| compound | symmetry | functional | remark | result |
|---|---|---|---|---|
| TbKTeSe | R3m, #160 | r2SCAN+rVV10 | 4f levels left out | formation energy relative to the convex hull 14 meV/atom; mass per unit volume 5.30 g/cm^3; DFT+SOC formation energy -1.837 eV atom⁻¹ |
| NiLa3GeS7 | P1, #1 | r2SCAN | - | ⟨V_Bader⟩(La) 20.9 Å3; ⟨V_Bader⟩(Ni) 13.0 Å3; ⟨V_Bader⟩(Ge) 12.1 Å3; ⟨V_Bader⟩(S) 26.7 Å3 |
| strontium calcium manganese chloride SrCa2MnCl8 | P2/m, #10 | r2SCAN+U+rVV10 | - | m_e* along b 1.9 m_0; m_e* (2° from [101]) 4.8 m_0; electron effective mass along [10−1] 16 m_0 |
| strontium indium chromium oxide Sr3InCrO6 | R-3c, #167 | r2SCAN+U shifted to the HSE06 gap | - | lowest photon energy with direct absorption coefficient α_dir ≥ 1 μm⁻¹ 4.63 eV; calculated onset–gap separation (E_onset − E_gap) 0.83 eV; lowest photon energy with direct absorption coefficient α_dir ≥ 10 μm⁻¹ 5.11 eV; direct-transition absorption coefficient α(589 nm) 0.00 per μm; limiting efficiency of a 0.5-micrometre-thick solar cell based on the direct absorption spectrum 0.0 % |
| barium palladium arsenide BaPd2As2 | P21/m, #11 | r2SCAN | - | real dielectric function ε_1(633 nm) -4.9; imaginary part of the dielectric function at 633 nm 7.8 |
| AuSn2 intermetallic | R-3m, #166 | r2SCAN | - | L* (CIELAB colour) 91; CIELAB a* -3; yellowness (b*) 11; chroma in the CIE L*a*b* colour space 11 |
| PdAl3 intermetallic | Pnma, #62 | r2SCAN | - | unscreened plasma energy of the conduction electrons 5.69 eV; minimum unscreened plasma energy over polarizations 5.26 eV; lowest-energy plasmon 16.97 eV; solar absorptance of an opaque sample 37 %; visible light transmission (VLT) through a 10 nm film 15 %; width of the hyperbolic frequency range 0.00 eV |
| lanthanum rhodium gallium antimonide LaRh2GaSb | P4/nmm, #129 | r2SCAN | - | Sb 5p electron count per atom (filled states) 3.3; band center ε_5p − E_F of occupied Sb states -3.90 eV |
| calcium vanadium oxide Ca10V6O25 | P-6, #174 | r2SCAN | - | ⟨V_Bader⟩(Ca) 12.6 Å3; ⟨V_Bader⟩(V) 7.4 Å3; ⟨V_Bader⟩(O) 16.4 Å3 |
| Au7Al2Sn2 intermetallic | P-1, #2 | r2SCAN | - | N(E_F) with SOC 0.32 per eV per atom |
| LiBSe2 | I-42d, #122 | r2SCAN | - | nearest-neighbour bond length d(B–Se) 2.08 Å; nearest-neighbour bond length d(Li–Se) 2.54 Å |
| barium platinum uranium sulfide Ba2PtUS6 | I4/m, #87 | r2SCAN+rVV10 | - | enthalpy of formation -1.62 eV atom⁻¹ |
| calcium bismuth iron oxide Ca2BiFeO6 | C2/m, #12 | r2SCAN + SOC | - | magnetocrystalline anisotropy energy per unit volume 0.19 MJ/m³; magnetic anisotropy ΔE 0.15 meV per magnetic atom |
| BaScBi | I4/mmm | r2SCAN+rVV10 | - | ratio of absorption cross-section to particle volume for a small sphere suspended in water at wavelengths of 400 to 700 nm 12 μm²/μm³; ratio of absorption cross-section to particle volume for a small sphere suspended in water at wavelengths of 700 to 1350 nm 6.1 μm²/μm³ |
| barium palladium phosphide Ba3PdP | P21/c, #14 | r2SCAN+rVV10 | - | enthalpy of formation -0.84 eV atom⁻¹ |
| Ti3NbO8 | C2/m | r2SCAN+U | - | EFG tensor eigenvalue V_zz for Nb 5.08 ×10²¹ V/m²; Nb quadrupolar asymmetry parameter η_Q 0.17; Nb NQCC (absolute value) 39.3 MHz; highest pure quadrupole resonance frequency of niobium 6.54 MHz |